compound & case & theory & remark & net unpaired spin on all arsenic atoms combined [electrons] & net unpaired spin on all iron atoms combined [electrons] & net unpaired spin on all gallium atoms combined [electrons] & net unpaired spin on all nitrogen atoms combined [electrons] \\
\hline
α-GaN & arsenic atom occupying a nitrogen lattice site next to an iron atom occupying a gallium lattice site, charge state +2, total spin 5/2, point group approx. Cs & r2SCAN on HSE06 geometries & a state with opposed spins is lower; not HSE06's ground state; not a gapped ground state in this method & 0.14 & 3.43 & 0.16 & 1.27 \\